Computed values

formula & space group & system & functional & remark & γ$_{surf}$ [J/m^2] \\
\hline
PbSnSe2 & R-3m & (11-20) surface, 10.6 Å film & optB88-vdW & doubtful: it includes the strain energy of another functional's geometry & 0.55 \\